Relaxed structures from a DFT study of a Ge vacancy near the interface of pseudomorphic Si on Si0.75Ge0.25(001)

They can include metastable forms and reference structures, such as a clean host or a free molecule. Learned potentials proposed many of the starting structures, and made any amorphous part.

A periodic cell (Ge59Si420, charge -2), relaxed in HSE06:
479
Lattice="12.287 12.287 0 -12.287 12.287 0 0 0 32.6992" pbc="T T T"
Si -0.605 1.874 0.7
Ge -1.836 5.531 0.718
Si 1.861 6.754 0.715
Si -6.756 8.007 0.717
Si 5.54 8.005 0.72
Ge -3.071 9.228 0.721
Ge 0.649 10.413 0.7
Si -7.963 11.68 0.728
Si 4.329 11.674 0.73
Si -4.283 12.908 0.7
Si 8.024 12.88 0.721
Si -0.594 14.194 0.73
Si -9.206 15.357 0.715
Si 3.074 15.355 0.725
Si -5.527 16.627 0.702
Si 6.753 16.619 0.693
Si 1.861 19.043 0.729
Ge -3.049 21.509 0.749
Ge 0.655 22.693 0.712
Ge -1.821 17.832 0.75
Ge 0.028 0.034 2.094
Si -1.205 3.672 2.101
Si 2.444 4.904 2.057
Si -6.114 6.169 2.05
Si -2.435 7.381 2.117
Si 1.259 8.565 2.11
Si -7.379 9.833 2.094
Si 4.932 9.834 2.098
Si -3.728 11.09 2.086
Si 8.612 11.078 2.136
Ge 0.025 12.323 2.089
Si -8.578 13.528 2.078
Si 3.706 13.517 2.079
Ge -4.885 14.772 2.093
Ge 7.389 14.756 2.078
Si 2.441 17.189 2.071
Si -6.097 18.465 2.064
Si 1.271 20.853 2.132
Si -1.169 15.999 2.159
Si -2.392 19.682 2.168
Si 0.621 4.323 3.446
Ge 4.307 5.555 3.43
Si -4.294 6.779 3.422
Si -5.543 10.456 3.449
Ge 4.298 17.844 3.429
Si -4.269 19.071 3.442
Si -3.028 3.06 3.463
Si -0.588 7.975 3.465
Si -9.198 9.231 3.487
Si 3.088 9.228 3.46
Si 6.768 10.449 3.469
Ge -1.877 11.687 3.488
Si -10.388 12.913 3.451
Si 1.893 12.914 3.458
Si -6.749 14.108 3.452
Si 5.532 14.102 3.453
Si -3.011 15.369 3.486
Si 0.653 16.68 3.532
Si -0.538 20.272 3.538
Ge 10.483 11.645 3.568
Ge 1.23 2.466 4.845
Ge -3.672 4.925 4.83
Si 0.015 6.141 4.834
Si 3.67 7.396 4.826
Si -4.918 8.598 4.764
Si 7.422 8.605 4.796
Si -1.208 9.806 4.808
Si -9.795 11.105 4.812
Si 2.499 11.085 4.804
Si -6.138 12.295 4.819
Si 6.159 12.293 4.823
Si 3.662 19.665 4.843
Si 9.822 13.55 4.875
Si -2.469 13.551 4.884
Ge 1.232 14.755 4.856
Ge 4.918 15.947 4.855
Ge -7.35 15.956 4.864
Ge -3.619 17.241 4.866
Si 0.144 18.529 4.992
Si -1.047 22.083 4.953
Si -0.645 1.859 6.238
Si -1.804 5.525 6.218
Si 1.854 6.749 6.192
Ge -6.75 7.988 6.173
Ge 5.567 7.962 6.18
Ge -3.07 9.171 6.165
Ge 0.629 10.471 6.19
Si -7.973 11.705 6.161
Si 4.309 11.727 6.172
Si -4.329 12.937 6.188
Si 7.973 12.936 6.198
Si -0.641 14.142 6.247
Si -5.485 16.593 6.239
Si 6.769 16.585 6.236
Ge -2.987 21.45 6.206
Si 3.072 3.077 6.256
Si 3.062 15.369 6.261
Si -1.737 17.851 6.259
Si 1.981 19.243 6.441
Ge 0.847 22.671 6.429
Si 1.218 8.578 7.538
Si 0.006 0.048 7.581
Si -1.225 3.696 7.593
Si 2.472 4.928 7.579
Si -2.489 7.317 7.572
Ge -7.719 9.764 7.573
Ge 4.936 9.878 7.56
Ge -3.781 11.044 7.57
Ge 8.642 11.081 7.581
Si -0.038 12.309 7.603
Si -8.613 13.505 7.565
Si 3.679 13.52 7.579
Si -4.919 14.749 7.58
Si 7.367 14.75 7.577
Si -1.21 15.985 7.611
Si 2.476 17.221 7.577
Si -6.086 18.413 7.597
Si 6.11 18.398 7.575
Si -2.292 19.663 7.649
Si 2.112 21.228 8.236
Si 0.628 4.307 8.943
Si 4.333 5.5 8.93
Si -4.334 6.707 8.908
Ge -0.636 7.987 8.943
Ge 3.033 9.228 8.946
Si -5.717 10.384 8.875
Si 6.785 10.45 8.95
Si -10.457 12.911 8.937
Si 1.825 12.919 8.935
Si -6.777 14.147 8.912
Si 5.518 14.157 8.928
Si -3.077 15.348 8.94
Si 9.208 15.347 8.943
Si -4.213 19.025 8.922
Si -1.885 11.663 8.953
Si 10.496 11.68 8.98
Si 0.635 16.616 8.957
Si 4.287 17.784 8.959
Ge -0.313 20.39 8.96
Si -10.035 10.855 10.027
Ge 3.466 19.754 10.084
Si 1.261 2.47 10.286
Si -3.742 4.888 10.28
Si 0.017 6.128 10.314
Ge 3.688 7.329 10.342
Ge -4.989 8.578 10.277
Ge 7.384 8.575 10.316
Si -1.272 9.848 10.336
Si 2.379 11.085 10.307
Ge -6.18 12.265 10.274
Ge 6.168 12.311 10.311
Si -2.498 13.497 10.293
Si 9.817 13.506 10.298
Si 1.25 14.766 10.29
Si -7.384 15.955 10.308
Si 4.902 15.962 10.317
Si -3.725 17.174 10.291
Si 0.016 18.439 10.334
Si -1.247 22.119 10.363
Ge -8.171 11.562 11.514
Si -6.904 7.934 11.578
Ge -0.595 1.81 11.666
Si 3.06 3.071 11.673
Ge -1.889 5.556 11.65
Si 1.816 6.724 11.713
Si 5.544 7.937 11.717
Si -3.127 9.237 11.67
Si 9.207 9.248 11.712
Si 0.584 10.429 11.684
Ge 4.247 11.681 11.684
Si -4.314 12.892 11.679
Si 8.019 12.922 11.714
Ge -0.612 14.089 11.659
Si 3.061 15.363 11.684
Si -5.55 16.575 11.667
Si 6.732 16.578 11.675
Ge -1.879 17.843 11.656
Si 1.835 19.003 11.697
Si 0.6 22.73 11.665
Si -2.541 7.407 13.031
Si 1.23 8.595 13.029
Ge -7.417 9.778 13.023
Si -3.712 11.062 13.048
Si -8.694 13.453 12.965
Si -4.924 14.74 13.017
Si 7.377 14.763 13.04
Si 6.072 18.431 12.996
Si 1.233 20.879 13.003
Ge -1.244 3.689 13.084
Si 2.459 4.896 13.059
Ge 4.912 9.794 13.095
Si 8.592 11.071 13.072
Si -0.011 12.237 13.071
Si 3.628 13.533 13.061
Ge -1.251 15.97 13.086
Si 2.455 17.192 13.06
Si -6.147 18.394 13.069
Si -2.516 19.687 13.054
Si 0.003 24.521 13.067
Si 0.639 4.292 14.422
Si 4.288 5.517 14.426
Si -4.372 6.768 14.381
Ge -0.659 8.015 14.397
Si -5.545 10.435 14.407
Si -1.866 11.651 14.407
Si 10.44 11.658 14.416
Si -10.458 12.853 14.407
Si 1.826 12.855 14.419
Ge -6.811 14.083 14.366
Ge 5.513 14.129 14.43
Si -3.138 15.37 14.429
Si 9.162 15.387 14.441
Si 0.638 16.572 14.419
Si 4.284 17.807 14.421
Si -4.322 19.043 14.43
Ge -0.632 20.305 14.401
Si 3.021 21.466 14.431
Si 3.028 9.18 14.451
Si 6.779 10.451 14.459
Ge 1.233 2.43 15.802
Si -3.733 4.945 15.774
Ge -0.003 6.127 15.813
Si 3.676 7.352 15.796
Si -4.94 8.599 15.768
Si 7.367 8.595 15.796
Si -1.263 9.857 15.809
Si -9.849 11.03 15.781
Si 2.438 11.034 15.793
Si -6.174 12.244 15.787
Si 6.125 12.26 15.821
Ge -2.501 13.507 15.797
Ge 9.796 13.514 15.801
Ge 1.225 14.719 15.811
Si -7.394 15.965 15.781
Si 4.904 16.002 15.812
Si -3.715 17.205 15.793
Ge 0.002 18.409 15.813
Si 3.671 19.645 15.786
Si -1.253 22.142 15.812
Si -6.774 7.986 17.137
Si 5.519 7.984 17.147
Si -3.103 9.208 17.143
Si -8.014 11.652 17.144
Si -5.553 16.577 17.141
Si -0.633 1.84 17.194
Si -1.896 5.517 17.161
Si 1.863 6.759 17.186
Si 9.202 9.209 17.16
Si 0.593 10.447 17.156
Si 4.275 11.656 17.157
Si -4.363 12.871 17.17
Si 7.94 12.883 17.19
Si -0.641 14.122 17.196
Si -9.195 15.36 17.177
Si 3.092 15.364 17.182
Si 6.744 16.599 17.159
Si -1.882 17.792 17.171
Si 1.866 19.044 17.185
Si 0.6 22.736 17.155
Si -1.255 3.688 18.523
Si 2.456 4.908 18.529
Si 6.128 6.136 18.502
Si -2.477 7.372 18.508
Si 1.22 8.606 18.515
Si -7.388 9.82 18.506
Si 4.9 9.82 18.513
Si -3.713 11.041 18.516
Si 8.583 11.043 18.526
Si -0.015 12.278 18.527
Si 12.276 12.28 18.526
Si -8.603 13.502 18.511
Si 3.683 13.507 18.518
Si -4.939 14.737 18.507
Si 7.354 14.749 18.517
Si -1.252 15.967 18.532
Si 2.456 17.198 18.533
Si 6.13 18.439 18.51
Si -2.47 19.651 18.513
Si 1.222 20.892 18.513
Si 0.599 4.302 19.867
Si 4.296 5.528 19.876
Si -4.315 6.76 19.869
Si -0.627 7.983 19.861
Si 3.061 9.216 19.873
Si -5.55 10.432 19.872
Si 6.741 10.433 19.875
Si -1.864 11.66 19.868
Si 10.431 11.663 19.873
Si -10.45 12.9 19.869
Si 1.834 12.901 19.87
Si -6.769 14.123 19.873
Si 5.521 14.127 19.876
Si -3.095 15.346 19.872
Si 9.198 15.352 19.877
Si 0.603 16.586 19.873
Si 4.298 17.817 19.878
Si -4.316 19.038 19.863
Si -0.622 20.267 19.863
Si 3.062 21.503 19.87
Si 1.22 2.458 21.22
Si -3.697 4.915 21.223
Si -0.008 6.145 21.221
Si 3.679 7.372 21.225
Si -4.926 8.598 21.229
Si 7.361 8.592 21.224
Si -1.24 9.823 21.222
Si -9.833 11.059 21.225
Si 2.453 11.06 21.226
Si -6.149 12.281 21.225
Si 6.139 12.283 21.226
Si -2.47 13.506 21.223
Si 9.82 13.509 21.225
Si 1.221 14.743 21.224
Si -7.378 15.969 21.225
Si 4.91 15.972 21.229
Si -3.699 17.197 21.22
Si -0.006 18.43 21.224
Si 3.679 19.661 21.227
Si -1.236 22.108 21.222
Si -0.621 1.841 22.575
Si 3.063 3.074 22.575
Si -1.85 5.528 22.575
Si 1.836 6.759 22.577
Si -6.766 7.985 22.583
Si 5.521 7.984 22.58
Si -3.079 9.212 22.58
Si 9.208 9.209 22.576
Si 0.607 10.443 22.575
Si -7.991 11.673 22.579
Si 4.296 11.674 22.579
Si -4.307 12.894 22.58
Si 7.982 12.895 22.58
Si -0.623 14.126 22.575
Si 3.065 15.36 22.578
Si -5.535 16.584 22.579
Si 6.753 16.586 22.581
Si -1.851 17.812 22.573
Si 1.837 19.046 22.578
Si 0.608 22.729 22.575
Si -1.231 3.686 23.928
Si 2.454 4.917 23.93
Si 6.14 6.141 23.932
Si -2.46 7.37 23.931
Si 1.226 8.603 23.93
Si -7.373 9.832 23.933
Si 4.913 9.831 23.931
Si -3.687 11.056 23.935
Si 8.6 11.054 23.932
Si -0.003 12.287 23.93
Si 12.284 12.287 23.929
Si -8.604 13.519 23.929
Si 3.683 13.518 23.931
Si -4.916 14.741 23.931
Si 7.371 14.742 23.931
Si -1.231 15.972 23.929
Si 2.454 17.203 23.931
Si 6.141 18.43 23.934
Si -2.46 19.655 23.929
Si 1.226 20.89 23.931
Si 0.612 4.303 25.283
Si 4.299 5.529 25.283
Si -4.3 6.757 25.287
Si -0.616 7.988 25.285
Si -9.217 9.219 25.283
Si 3.071 9.218 25.283
Si -5.53 10.445 25.288
Si 6.757 10.443 25.285
Si -1.843 11.675 25.288
Si 10.444 11.673 25.285
Si -10.446 12.904 25.282
Si 1.842 12.904 25.284
Si -6.759 14.131 25.283
Si 5.528 14.13 25.284
Si -3.072 15.357 25.284
Si 9.215 15.357 25.284
Si 0.613 16.589 25.284
Si 4.298 17.816 25.284
Si -4.3 19.042 25.284
Si -0.617 20.273 25.283
Si 1.232 2.462 26.637
Si -3.686 4.912 26.638
Si 0.001 6.146 26.638
Si 3.69 7.375 26.634
Si -4.909 8.603 26.639
Si 7.379 8.601 26.635
Si -1.224 9.833 26.639
Si -9.826 11.064 26.635
Si 2.463 11.063 26.637
Si -6.141 12.291 26.639
Si 6.145 12.287 26.637
Si -2.452 13.52 26.643
Si 9.833 13.517 26.64
Si 1.233 14.748 26.64
Si -7.368 15.975 26.636
Si 4.917 15.973 26.636
Si -3.684 17.2 26.638
Si 0.002 18.433 26.638
Si 3.688 19.663 26.633
Si -1.225 22.118 26.637
Si -0.608 1.847 27.992
Si -1.842 5.527 27.989
Si 1.849 6.763 27.987
Si -6.754 7.987 27.985
Si 5.537 7.986 27.985
Si -3.066 9.224 27.995
Si 9.221 9.219 27.991
Si 0.622 10.449 27.989
Si -7.984 11.678 27.992
Si 4.305 11.676 27.995
Si -4.298 12.908 27.994
Si 7.988 12.902 27.991
Si -0.607 14.138 27.996
Si -9.208 15.363 27.989
Si 3.08 15.361 27.994
Si -5.526 16.589 27.993
Si 6.757 16.585 27.991
Si -1.841 17.816 27.991
Si 1.848 19.05 27.988
Si 0.622 22.734 27.988
Si -1.222 3.689 29.349
Si 2.469 4.923 29.34
Si -6.146 6.144 29.339
Si 6.149 6.147 29.344
Si -2.456 7.373 29.337
Si 1.243 8.608 29.341
Si -7.361 9.831 29.337
Si 4.932 9.829 29.339
Si 8.611 11.064 29.346
Si -12.273 12.291 29.341
Si 0.016 12.294 29.344
Si -8.592 13.525 29.347
Si 7.373 14.743 29.346
Si 2.467 17.209 29.341
Si -2.452 19.661 29.34
Si 1.242 20.895 29.342
Si -3.676 11.072 29.351
Si 3.699 13.521 29.353
Si -4.909 14.75 29.352
Si -1.219 15.981 29.354
Si -3.07 3.069 30.695
Si 0.632 4.308 30.694
Si 4.308 5.538 30.702
Si -4.304 6.764 30.686
Si -0.606 7.987 30.679
Si -9.195 9.215 30.696
Si 3.095 9.214 30.694
Si 6.77 10.446 30.701
Si -5.524 10.454 30.695
Si -1.826 11.697 30.701
Si 10.46 11.681 30.693
Si -10.432 12.905 30.7
Si 1.856 12.907 30.704
Si -6.751 14.139 30.708
Si 5.54 14.13 30.718
Si -3.065 15.368 30.706
Si 0.632 16.599 30.701
Si 4.303 17.823 30.704
Si -4.295 19.053 30.696
Si -0.604 20.273 30.686
Si -3.704 4.915 32.028
Si 0.033 6.16 32.037
Si -4.936 8.6 32.037
Si -1.219 9.832 32.015
Si -9.777 11.068 32.04
Si 2.515 11.066 32.038
Si -3.689 17.214 32.049
Si 0.037 18.451 32.05
Si -1.212 22.117 32.024
Si 1.243 2.465 32.051
Si 3.701 7.379 32.065
Si 7.37 8.601 32.054
Si -6.13 12.294 32.059
Si 6.171 12.282 32.071
Si -2.432 13.539 32.073
Si 9.845 13.52 32.056
Si 1.243 14.755 32.055
Si -7.369 15.986 32.06
Si 4.91 15.979 32.062
Si 3.694 19.664 32.066
